DFT results

HSE06 hybrid DFT gives Na₂NiO₂ (Cmc2₁) a theoretical least direct gap of 4.02 eV and a theoretical band gap with spin-orbit coupling of 3.84 eV.
r2SCAN meta-GGA gives AgAl (Pmmn) a resistivity times mean free path along worst axis of 16.8 ×10⁻¹⁶ Ω m².
HSE06 hybrid DFT gives LiMnH₃ (Pmmn) a theoretical band gap of 0.0 eV.
r2SCAN meta-GGA predicts that Co3Pt (Pmmn) has a mean Bader basin volume (Co) of 10.2 Å³ and a mean Bader basin volume (Pt) of 17.3 Å³.
r2SCAN meta-GGA gives Y₅CoSe₄ (I4/m) a plasma frequency of 0.45 eV, a rms Fermi velocity of 1.30 ×10⁵ m/s, a resistivity times mean free path of 357 ×10⁻¹⁶ Ω m², a lowest plasma frequency of 0.41 eV, a highest plasma frequency of 0.52 eV and a resistivity times mean free path along best axis of 244 ×10⁻¹⁶ Ω m².
r²SCAN+rVV10 predicts that ZnSnBiSb (R3m) has a permittivity at 633 nm (ε1) of 11 and a permittivity at 633 nm (ε2) of 10.
r²SCAN+U+rVV10 shifted to the HSE06 gap predicts that Cs2VI5 (Fmm2) has a refractive index at 589 nm (along a) of 2.17, a refractive index at 589 nm (along b) of 2.06 and a refractive index at 589 nm (along c) of 2.11.
r2SCAN meta-GGA gives Fr₂NaAl₃F₁₂ (R3̄m) an electron mass (in the ab plane) of 0.45 m_e and an electron mass (along c) of 0.46 m_e.
r2SCAN meta-GGA gives the 193Ir Mössbauer spectrum of Fe14RhIr (P4/mmm) an isomer shift against Ir metal (Ir) of 0.91 mm/s.
HSE06 hybrid DFT gives CsNdCr₂O₈ (P2/c) (remark: 4f levels left out) a theoretical band gap of 4.4 eV.
r²SCAN+rVV10 gives KInSnCl₆ (P312) a mean electron effective mass of 1.00 electron masses.
r2SCAN meta-GGA gives BaPd2BiAs (P21/m) a permittivity at 633 nm (ε1) of -4.7 and a permittivity at 633 nm (ε2) of 9.0.